Computed values

Calculations on the reaction Si-C + CH3OH → Si-OCH3 + H-C of one molecule with one Si-C bond in CH2-bridged OSG (SiCOH) with CH2 at 25% of the bridging sites (modeled as Si32C16O48H32) (attack on Si bonded to 2 O and 2 C, cleaving one typical 1.86 Å bond to C that carries 2 H and 2 Si, at 108°, 110° and 118° to that bond) with r²SCAN+rVV10 (remark: barely checked against measurements; the glass is a bond-switching model; probably about 0.2 eV too low, to judge by coupled cluster on molecules) yield an energy of the transition state with respect to the separated reactants (free molecule and glass) of 1.73 eV and an activation energy relative to the molecule's lowest-energy state next to the bond of 2.35 eV.
With DD-r²SCAN, we obtain for Os on Al's site in wurtzite AlN in P63mc (net spin 2 μB at charge -1 and 3 μB at charge -2) (remark: a lower electronic state was found; such values missed their lab check) a ΔE_rel at q = -1, initial geometry q = -2 of 1.01 eV, a Huang–Rhys S of the final charge state -1 after a vertical transition at the geometry of charge state -2 of 68, an effective phonon energy ħΩ in charge state -1, along the -1/-2 configuration coordinate of 12 meV, a ΔE_rel at q = -2, initial geometry q = -1 of 1.37 eV, a Huang–Rhys S of the final charge state -2 after a vertical transition at the geometry of charge state -1 of 76 and an effective phonon energy ħΩ in charge state -2, along the -1/-2 configuration coordinate of 16 meV.